Computed values

Crystal  Symmetry  Functional  Atomic volume [A^3/atom]
ScLaS4  P21  r²SCAN+rVV10  21
Ti3S2Br6  P-3m1  r²SCAN+rVV10  24
FeCuO2F  Pnma  r²SCAN  11
GaCo4Fe3  Im-3m  GGA-PBE  12